First-principles data

[r2SCAN+rVV10 on r2SCAN geometries] aluminum (Al) [Fm-3m], (111) cleavage through a layer of substitutional Pt on Al sites, Pt areal density 3.63 nm⁻², i.e. 1 per 4 in-plane primitive cells, uncharged cell, interlayer spacing 2.30 Å at the cut (remark: the same calculation in r2SCAN missed its lab check): change in relaxed cleavage energy per platinum atom (energy of segregation from the crystal to the cleaved surface, negative means embrittlement) = 0.03 eV, relaxed (W_sep − W_sep,pure)/W_sep,pure = 0.7 %
[RPBE on rescaled r2SCAN geometries] copper (Cu) [Fm-3m], (111) cleavage through a layer of substitutional Pt on Cu sites, Pt areal density 4.52 nm⁻², i.e. 1 per 4 in-plane primitive cells, uncharged cell, interlayer spacing 2.06 Å at the cut (remark: the same calculation in r2SCAN missed its lab check): change in relaxed cleavage energy per platinum atom (energy of segregation from the crystal to the cleaved surface, negative means embrittlement) = -0.04 eV, relaxed (W_sep − W_sep,pure)/W_sep,pure = -1.2 %